With LAK on r2SCAN geometries, we obtain for a Ga atom (bonded to 4 O; 3.90 Å from the defect) at an O vacancy holding two H (charge +2; as one H on metal and a hydroxyl; the missing O was bonded to 3 Ga and 1 Zn; nearest metals Ga at 1.8 Å, Ga at 2.0 Å, Ga at 2.4 Å, Zn at 2.7 Å and Ga at 3.5 Å) in amorphous In-Ga-Zn-O (In:Ga:Zn = 1:4:1) (remark: such values missed their lab check; a learned potential made the glass) a ⁷¹Ga quadrupole coupling C_Q (eQV_zz/h) of 7.5 MHz.